α-quartz silica in P3_221, #154, antimony-for-silicon substitution (Sb_{Si}), charge 0, spin 1/2, about C1 symmetry, nucleus: O with 1 Si at 1.61 Å and 1 Sb at 1.91 Å, 1.91 Å from the atom with the most spin by r²SCAN on HSE06 geometries → quadrupole coupling eQVzz/h of ¹⁷O -6.47 MHz, net spin on the atom (in its Voronoi cell) 0.022 electrons
α-Al2O3 in R-3c, P on Al's site, charge +1, spin 1/2, about C3 symmetry, nucleus: O with 1 P at 1.64 Å and 3 Al at 1.94 to 2.16 Å, 1.64 Å from the atom with the most spin, mean of 3 alike by r²SCAN on HSE06 geometries (remark: this charge is never the stable one) → quadrupole coupling eQVzz/h of ¹⁷O -5.99 MHz, net spin on the atom (in its Voronoi cell) 0.051 electrons